Simulation summary

CdAlSbSe (R3m, rhombohedral), hole transport; HSE06 with spin–orbit coupling; max. power factor/τ (Seebeck magnitude ≥ 100 μV/K, T = 900 K) 20 ×10¹⁰ W/(m K² s)
NASICON-type AgTi2(PO4)3; DFT-r2SCAN; maximum polar LO phonon wavenumber 1242 cm-1
BaSrHfZrO6 (P21, monoclinic), CB electrons; r2SCAN with spin–orbit coupling; Seebeck coefficient (1e+18 cm⁻³ doping, 900 K) -690 uV/K; Seebeck coefficient (1e+19 cm⁻³ doping, 900 K) -492 uV/K; Seebeck coefficient (1e+20 cm⁻³ doping, 900 K) -301 uV/K; Seebeck coefficient (1e+21 cm⁻³ doping, 900 K) -140 uV/K
ScGa2 (Imma, orthorhombic); DFT-r2SCAN; frequency-pressure slope of the highest phonon mode 5.3 cm-1/GPa; mode Grüneisen parameter of the highest-frequency phonon 1.96; minimum mode Grüneisen parameter for frequencies at or above 50 cm-1 0.9; modulus of volume elasticity 89 GPa